When a (100)-oriented LaRhPdSi2 surface (space group I-4m2) (8.3 Å slab) is calculated with r2SCAN, the nearest-neighbor distance averaged over all atoms is 2.501 angstrom, the slab thickness between the outermost nuclei is 6.611 angstrom and the shortest interatomic distance is 2.337 angstrom. When a (110)-oriented Hf2ZnIn surface (space group P4/mmm) (8.5 Å slab) is calculated with r2SCAN, the nearest-neighbor distance averaged over all atoms is 2.897 angstrom, the slab thickness between the outermost nuclei is 6.871 angstrom and the shortest interatomic distance is 2.822 angstrom.